With r²SCAN0, we obtain for the neutral Va_Se defect (site 3 of 3) in MgPb4Se5 (space group C2/m) (30 atoms per supercell) a theoretical highest occupied to lowest unoccupied eigenvalue gap of 1.026 eV.

Calculations on the B_C defect in TiSiC2 (space group P-4m2) (site fraction 1/16) with r2SCAN yield a cell length a of 3.199 Å, a unit cell dimension c of 4.641 Å, an average distance from the dopant site to its 4 nearest neighbors of 2.079 Å and a change in average atomic volume of 1.135 %.

With PBEsol+DMFT, we obtain for PtNi2CuRu4 (space group P4mm) a largest local d moment surviving at long times in the paramagnet of 0.279 μB, a largest instantaneous d-shell magnetic moment of 1.595 μB and a m*/m_band of 1.326.

Calculations on the neutral Va_V defect in Mg3VO4 (space group Pm-3m) (32-atom supercell, referenced to the pure elements) with SCAN (remark: doubtful: it includes the strain energy of another functional's geometry) yield an energy of formation of 0.69 eV.

Calculations on the (10-10) surface plane of Al3PAs2 (space group P63mc) (6.9 Å thick) with vdW-DF-cx yield a VBM depth below vacuum of 5.52 eV.

With r2SCAN, we obtain for Y9Sn3PTe5 (space group C2) (two solute atoms far from each other) an electronic density of states near the Fermi level (within about 0.4 eV) of 0.262 states/eV per atom.

Calculations on the neutral Va_Lu defect in Rb2LiLuCl6 (space group Fm-3m) (40 atoms per supercell) with RS-DDH yield a theoretical largest energy gap near the Fermi level of 3.148 eV, a total spin magnetic moment of the cell of 1 μB and a largest local magnetic moment (spin contribution) of 0.273 μB.

Calculations on Ca3RhCu (space group P21/m) with r2SCAN yield an electronic density of states near the Fermi level (within about 0.4 eV) of 0.418 states/eV per atom.

Calculations on the (110) surface plane of ordered PbS0.5Se0.5 (space group I41/amd) (10.6 Å thick) with optB88-vdW yield a VBM depth below vacuum of 4.52 eV.

Calculations on the (010) surface of SrSbO2Cl (space group P21/m) (6.2 Å film) with HSEsol (remark: doubtful: it includes the strain energy of another functional's geometry) yield a specific surface energy of 0.48 J/m².

With PBEsol+DMFT, we obtain for VRh3 (space group Pm-3m) a largest local d moment surviving at long times in the paramagnet of 0.112 μB and a largest instantaneous d-shell magnetic moment of 1.850 μB.

With HISS, we obtain for a neutral Pd vacancy (site 2 of 4) in Pd7In3 (space group C2/m) (30-atom cell) an electronic density of states near the Fermi level (within about 0.4 eV) of 0.229 states/eV per atom.

With PBEsol, we obtain for Fe2Co3Al (space group P2/m) an electronic density of states near the Fermi level (within about 0.4 eV) of 0.686 states/eV per atom, a spin polarisation near the Fermi level of -40.34 % and a largest local magnetic moment (spin contribution) of 2.704 μB.

Calculations on a neutral H interstitial in TaWV2S8 (space group P-6m2) (36-atom cell, from the pure elements) with rVV10 yield an energy of formation of 0.05 eV.

With r2SCAN, we obtain for GdCoBC (space group Cc) (remark: doubtful) an atomic volume of 13.0 Å3/atom.

With r2SCAN, we obtain for the Mg_Ca defect in CaYAu2Ga4 (space group Amm2) (site fraction 1/4) a cell length a of 6.670 Å, a unit-cell parameter b of 4.457 Å, a unit cell dimension c of 10.24 Å, an average distance from the dopant site to its 17 nearest neighbors of 3.264 Å and a change in average atomic volume of -0.968 %.

With r²SCAN+D3(BJ), we obtain for the Br_I defect in a sheet of ZrS2I2 (site fraction 1/12) (remark: doubtful: it includes the strain energy of another functional's geometry) an energy of substitution of -0.55 eV.

Calculations on Rb2KNaPb4Sb4 (space group Cm) with BEEF-vdW (remark: doubtful: it includes the strain energy of another functional's geometry) yield an E_f of -0.26 eV/atom.

With HSE06, we obtain for the In_Ga defect (site 2 of 2) in Sc3Ga2Al3N8 (space group P3m1) (site fraction 1/6) a theoretical largest energy gap near the Fermi level of 3.537 eV and a theoretical highest occupied to lowest unoccupied eigenvalue gap of 3.537 eV.

With r²SCAN+SOC, we obtain for the (110) surface of Ba3Mg2Zn (space group P4/mmm) (11.6 Å film) a work function Φ of 2.44 eV.

Calculations on Mg2Ru2Sn (space group P4/mbm) with MACE-MPA-0 (machine-learned potential) yield an E_f of -0.09 eV/atom.

With OFR2, we obtain for the neutral Va_Fe defect (14-fold site) in TiTa2Fe3 (space group P4/mmm) (24 atoms per supercell) an electronic density of states near the Fermi level (within about 0.4 eV) of 0.734 states/eV per atom, a spin polarisation near the Fermi level of 48.85 %, a total spin magnetic moment of the cell of 6.127 μB and a largest local magnetic moment (spin contribution) of 1.309 μB.

With HSE06+D3, we obtain for the Hf_Zr defect in ZrSe2Br2 (space group C2/m) (site fraction 1/10) a cell length a of 6.777 Å, a unit-cell parameter b of 12.41 Å, a unit cell dimension c of 7.222 Å, an average distance from the dopant site to its 8 nearest neighbors of 2.732 Å and a change in average atomic volume of -0.160 %.

Calculations on NbRh5Si (space group P4/mmm) with HSEsol yield an electronic density of states near the Fermi level (within about 0.4 eV) of 0.501 states/eV per atom.